{"formula": "Rb2Cd(CO3)2", "sg": "R-3m", "xc": "r2SCAN, of the electrons alone, at long wavelengths", "refraction index": 1.645, "double refraction": 0.183}
{"formula": "tetragonal ThGeSiN4", "sg": "#82", "xc": "r2SCAN, of the electrons alone, at long wavelengths", "refraction index": 2.394, "double refraction": 0.074}
{"formula": "perovskite CaHfO3", "xc": "r2SCAN, of the electrons alone, at long wavelengths", "refraction index": 2.021, "double refraction": 0.017}
{"formula": "Ga4SnS4", "sg": "Pa-3", "xc": "r2SCAN, of the electrons alone, at long wavelengths", "refraction index": 2.760, "double refraction": 0.000}